DFT results

formula; symmetry; case; expt.; method; remark; calculated band gap [eV]
ScAuSi; P-6m2; -; -; DFT-PBEsol; -; 0.00
PrKO2; R-3m, #166; -; -; MGGAC; -; 0.00
NbTiO4; I41md, #109; (110) facet, 4.7 Å thin film; -; DFT (r2SCAN); -; 0.00
Ta3HfSb4; R3, #146; -; -; r2SCAN+SOC; -; 0.00
ThSi2; P6/mmm; -; band gap 0 eV (β, a metal, no gap); DFT (r2SCAN); -; 0.00
Cu2NaKS2; Imm2, #44; -; -; hybrid DFT (HSE06); -; 1.41
Ni9W4; R-3m, #166; (10-11) facet, 3.9 Å thin film; -; hybrid DFT (HSE06); -; 0.00
CdAg2SiS3Te; Cm, #8; (010) facet, 11.8 Å thin film; -; hybrid DFT (HSE06); -; 2.32
RuV11; Immm, #71; (001) facet, 12.5 Å thin film; -; hybrid DFT (HSE06); -; 0.00
Ti6PbSrO14; Pm, #6; -; -; GW (G0W0@HSE06); -; 4.00
Sr2CuFeO3S; P4/nmm; (100) surface, 7.7 Å film; -; DFT-PBEsol; doubtful: a reported test of magnetic order or of stability may not show what is said of it; 0.00
ZnHf5; Cmmm, #65; -; -; r2SCAN+SOC; -; 0.00